With r²SCAN, from the optical spectrum, we obtain for KSr3Ta4O12 (P4/mmm) a Drude plasma energy ħω_p of 4.51 eV.

With r2SCAN, we obtain for TlBi(0 1 2) (P21/m) (remark: perhaps lowered by a distortion) a surface formation energy of 0.2 J m⁻².